Compound; Symmetry; Case; Theory; Remark; Result
gallium arsenide; -; vacancy–Sn defect pair (V_Ga–Sn_Ga), charge -1, spin 1/2, about C1 symmetry, nucleus: As with 4 Ga at 2.45 to 2.48 Å, 4.09 Å from the atom with the most spin; DD-PBE0 on HSE06 geometries; "probably depends on the cell's size; sensitive to the k-mesh; the isotropic part lacks core polarization"; "isotropic hyperfine coupling to arsenic-75 12.3 MHz; axial hyperfine interaction parameter b for ⁷⁵As (where A∥ = a + 2b) 17.4 MHz"
first intermediate in the aqueous cleavage of the Si-H bond of Si(OSiH3)(SiH3)2-H (a cluster model of silicon's native oxide) by HF with H3O⁺; -; "3 further explicit waters, etchant at 1 mol/L, its parts already together, associative path; at this point: adduct"; ωB97M-V/SMD//B3LYP-D4; -; "Wiberg index of the scissile Si–H bond to the leaving group 0.92; IAO-derived charge of the silicon center 0.67 e; leaving H atom charge (IAO) -0.14 e; WBI of the newly formed Si–F bond 0.47"
β-silicon nitride; -; Ti–C defect pair (Ti_Si–C_Si), charge -1, spin 1/2, about Cs symmetry, nucleus: Si with 4 N at 1.67 to 1.75 Å, 3.01 Å from the atom with the most spin, mean of 2 alike; DD-PBE0 on HSE06 geometries; -; Voronoi atomic spin population ρ 0.005 electrons
HZO; Pc, monoclinic; vacancy–W defect pair (V_O–W_Hf), polar orthorhombic phase, Hf and Zr in alternate (001) planes, charge +1, spin 1/2, on the O site with 2 Hf and 2 Zr at a mean 2.19 Å, about C1 symmetry, nucleus: Hf with 7 O at 2.04 to 2.24 Å, 3.5 Å from the atom with the most spin; PBEsol on HSE06 geometries; -; Voronoi atomic spin population ρ 0.004 electrons
clean (-111)-oriented monoclinic HfO2 surface; -; "N atom (in C6H18N3Sn; bonded to 2 C and Sn, and to Hf of the surface; one of 2 alike) of the adsorbed product of the step Sn(NMe2)4 → Sn(NMe2)3* + NMe2*, coverage 0.76 per nm²"; r2SCAN+rVV10; the product may have lower forms; "min. N-C bond distance 1.46 angstrom; distance from N to its farthest bonded C neighbor 1.47 angstrom; bonded N–Sn distance 2.13 angstrom; interatomic distance of the N-Hf bond (adsorbate to substrate) 2.39 angstrom; height relative to the topmost heavy atom of the surface before adsorption 1.4 angstrom"
scission of surface-bound HCOOH into surface-bound HCO and OH on Mo(321) predosed with Cl to 7.2 atoms/nm²; -; 1.11 nm² cell; optB88-vdW//rev-vdW-DF2; the same calculation in rev-vdW-DF2 missed its lab check on clean surfaces' barriers; "E_a,rev (from separately adsorbed products) 1.95 eV; ΔE_a,app (covered − clean), with gas-phase reference states 0.95 eV"
bare Ir(111); -; ordered monolayer of the thiol C6H5F9S (R-SH → RS* + ½ H2, R = 1H,1H,2H,2H-perfluorohexyl), 3.14 molecules per nm², 2 per cell; r2SCAN+rVV10 on rev-vdW-DF2 geometries; "not checked against measurements; a thicker slab probably binds a little more strongly"; monolayer formation energy per molecule from the uncoated substrate and the vapor (negative values favorable) -2.44 eV
zinc-blende-type ZnO alloyed with Sn, with cation-site fractions of 2.08% Sn and 2.08% compensating vacancies; -; stress-free, one quasi-random Zn46SnO48 cell; HSE06 on r2SCAN+rVV10 geometries; not checked against measurements; energy relative to the wurtzite phase 32.5 meV per formula unit
amorphous In-Ga oxide (In:Ga = 3:1); -; In atom (bonded to 5 O at 2.05 to 2.21 Å), defect-free, quenched sample 5; r2SCAN; "such values missed their lab check, which had only other elements; a learned potential made the glass"; "quadrupole coupling constant C_Q of ¹¹⁵In 113 MHz; η (EFG) 0.74"
vacuum-separated HfO2 (111) slab containing 6 cation planes and constructed from the non-centrosymmetric orthorhombic structure (space group Pca2_1); -; polar axis c, with 1 × (OH⁻ added on the positive face and H⁺ added on the negative face), doped with 1 Al for Hf and 1 interstitial H per 45 Å² cell, dopants in the outermost cation layer at the polarization's positive face; LDA on r2SCAN+rVV10 geometries; "not checked against measurements; sensitive to the arrangement of H"; change in the vacuum level difference across the slab relative to the undoped slab (positively polarised face minus negatively polarised face) 0.07 eV
oxidation of the Ga–P bond in the GaP cluster model GaCl2(H2O)-PH2 by H2O2 in aqueous solution; -; 3 further explicit waters, etchant at 1 mol/L, multistep oxidation; PBE0-D3(BJ)/SMD//B3LYP-D4; "this method missed its lab check; includes the metal's uptake of water; the metal may hold too few waters"; "Gibbs free energy change from the isolated reactants to the first transition state, which involves hydrogen transfer, at 25 °C 46.1 kJ/mol; ΔG_INT1 vs. separate reactants (bond unbroken, no new ligand other than H2O on the metal, 25 °C) 18.6 kJ/mol; free energy of the second transition state (Ga-O bond formation with 3 hydrogen transfers) with respect to the isolated reactants at 25 °C 60.6 kJ/mol; free energy of intermediate 2, with the bond unbroken and a new non-aqua ligand on the metal centre, relative to the isolated reactants at 25 °C 20.6 kJ/mol; ΔG of TS3 relative to separated reactants (P–O formation, Ga–P and O–O scission, H transfer, 25 °C) 81.9 kJ/mol"
hydroxylated monoclinic ZrO2(-111) (bridging OH density 4.5 nm⁻²); -; band of the O-H stretch of OH bonded to Hf and two Zr (one mode per cell) at the reacting site after the step O-H* + O-HfCl3* → (O)2HfCl2* + HCl (earlier: HfCl4 binds at O-H and loses Cl as HCl), 1.3 nm² cell; rev-vdW-DF2; the product may have lower forms; mean length of the bonds involved in the stretch 0.977 angstrom
β-ZrF4(100); -; reaction Zr* + 4 F* + 2 N2H4(g) → Zr vacancy + ZrF4(N2H4)2(g) at a top Zr atom (originally bonded to 6 F), 1.54 nm² cell; HSE06-D3(BJ)//r2SCAN+rVV10; not checked against measurements; ΔE_overall per atom removed 1.05 eV
the first transition state in the aqueous cleavage of the Si-O bond of Si(CH3)2(OH)-OSiH3 (a cluster model of a low-k organosilicate) by HF2⁻ with NH4⁺; -; "3 further explicit waters, etchant at 1 mol/L, its parts already together, associative path; at this point: Si-F forms"; B3LYP-D4/C-PCM; -; "Si–O_LG distance (LG: leaving group) 1.745 angstrom; absolute value of the imaginary frequency 131 cm^-1; incipient Si–F bond length 2.162 angstrom; ∠(incoming group···central atom–leaving group) 171 degrees"
gaseous SeH(SH); -; name: hydrido(sulfanyl)selenium; binary-encounter-Bethe (BEB) theory on G0W0 levels//ωB97X-D3(BJ); not checked against measurements; "electron-impact TICS at 70 eV 9.12 Å²; electron-impact TICS at 100 eV 8.42 Å²; electron-impact TICS at 200 eV 6.18 Å²; electron-impact TICS at 500 eV 3.41 Å²; electron-impact TICS at 1000 eV 2.01 Å²"
Si; Fd-3m; Ni on Si's site at the 90° Shockley partial, Burgers vector 1/6⟨112⟩, line along ⟨110⟩, glide plane (111), core structure: glide set, with the single-period reconstruction, one defect per 15.4 Å of line; r2SCAN; -; "shortest interatomic distance to Ni at the core in charge state 0 2.21 angstrom; Löwdin charge on Ni at the dislocation core in charge state 0 0.53 e; distance r from the core center, most stable site, charge state 0 1.1 angstrom; percentage excess in Voronoi volume, in the pristine core, at its preferred site in charge state 0 -1.2 %"
V_O with added H near the a-HfO2/a-InGaZnO4 interface; -; 2.0 Å into the amorphous InGaZnO4 from interface 2; HISS; "one site in one model; a metastable level in HSE06; the glass itself may hold the carrier; the passivant doesn't stay bonded at the defect; its depth differs with its charge; the same calculation in HSE06 missed its lab check"; (+2/+1) charge transition level above the a-InGaZnO4 VBM 2.83 eV
gaseous dimethyl sulfide (Me2S); -; S atom (bonded to 2 C), isolated molecule; all-electron r2SCAN ΔSCF on r2SCAN+rVV10 geometries; -; ΔE_B(S 2p3/2) relative to S bound to 2 H in H2S(g) -1.28 eV
C; Fd-3m; N on C's site next to Si on C's site, charge 0, spin 1/2, about Cs symmetry, nucleus: N with 2 C at 1.44 Å and 1 Si at 1.65 Å, part of the defect, 2.04 Å from the atom with the most spin; PBEsol on HSE06 geometries; -; "isotropic part of the nitrogen-14 hyperfine tensor 86.3 MHz; ¹⁴N anisotropic hyperfine constant b (A∥ = a + 2b) 9.66 MHz; Voronoi atomic spin population ρ 0.179 electrons"
S at a subsurface interstitial site of Si-terminated NbSi2(10-12); -; 1.0 S atoms/nm², most stable site up to 2.15 Å deep; rev-vdW-DF2; "this method missed its lab check on pure metals; a host atom moved far off its site; metastable, as a structure with a displaced host atom lies over 1 eV lower"; "S incorporation energy referenced to gaseous H2S minus H2 (negative means exothermic) 2.75 eV; energy relative to the S adatom 4.98 eV"
CdTe (F-43m) with Na replacing 1.56% of the Cd atoms (2.3×10²⁰ cm⁻³); -; periodic array of neutral dopants, at the undoped r2SCAN+rVV10 lattice, no spin-orbit coupling; r2SCAN; not checked against measurements; hole–dopant coupling strength (RMS matrix element × cell volume, Δk = 0.42 Å⁻¹, 0.12 eV from the VBM) 35 eV Å³
gallium nitride; -; P–Li defect pair (P_N–Li_Ga), charge -1, spin 1/2, about C3v symmetry, nucleus: N with 3 Ga at 1.89 to 1.90 Å and 1 Li at 1.96 Å, 3.1 Å from the atom with the most spin, mean of 3 alike; r2SCAN on HSE06 geometries; in a test radical the isotropic part was over 25% off the all-electron value; "isotropic part of the nitrogen-14 hyperfine tensor 14.0 MHz; ¹⁴N anisotropic hyperfine constant b (A∥ = a + 2b) 4.87 MHz"
combined attack of HF and H3O⁺ on a NbO(OH)2-ONbO(OH)2 cluster representing Nb2O5 with Nb–O bond rupture in aqueous medium; -; 3 further explicit waters, etchant at 1 mol/L, its parts already together, an alternative to the lowest path found, a path on which the metal first binds the new group; PBE0-D3(BJ)/SMD//B3LYP-D4; "this method missed its lab check; rough, as a constrained structure stands in for a saddle; a structure keeps a stray imaginary mode; the metal has fewer neighbors than in many solids, so may react far more easily than its film; the metal may hold too few waters; ωB97M-V's barriers on metals are below measured ones; forms with a further bridge, which can be much lower, were left out"; free energy of activation ΔG_act (25 °C, max. rise from reactants or any prior minimum) 36.0 kJ/mol
a-In-Zn-O (cation ratio In:Zn = 1:5); -; "O atom (bonded to 1 In and 3 Zn; 3.78 Å from the defect) at an O vacancy holding one H (charge +1; as H on metal; the missing O was bonded to 2 In and 2 Zn; nearest metals Zn at 2.0 Å, Zn at 2.0 Å, In at 2.2 Å, In at 2.9 Å and Zn at 3.2 Å)"; LAK on r2SCAN geometries; "such values missed their lab check; a learned potential made the glass"; ¹⁷O quadrupole coupling constant (C_Q) 2.62 MHz